Ti<sub>2</sub>TaW<sub>2</sub>N<sub>5</sub> [P3m1] / GGA-PBEsol / bulk modulus: 338 GPa
Mn<sub>2</sub>GeSiAs<sub>4</sub> [I-4] / r²SCAN (remark: not the ground state) / formation energy: -0.20 eV per atom